DFT results

Crystal, Space group, Case, Method, Lowest antisite pair formation energy [eV]
BeMoN₂, #186, elements: metals, r2SCAN, 6.02